Calculations on cubic AgGaLa<sub>2</sub> [Fm-3m] with DFT (r2SCAN) yield a site moments (La) of 0.07 μB.
With r²SCAN+U, we obtain for trigonal AmMnO<sub>6</sub>Sb [P-31c] a site moments (Mn) of 2.74 μB, a site moments (Am) of 5.41 μB and a site moments (O) of -0.03 μB.
With r²SCAN+U, we obtain for monoclinic CrO<sub>6</sub>V<sub>2</sub> [C2/m] a site moments (Cr) of 2.55 μB and a site moments (V) of 0.44 μB.
With DFT (r2SCAN), we obtain for Cs2KGdF6 [I4/m] a site moments (Gd) of 6.83 μB.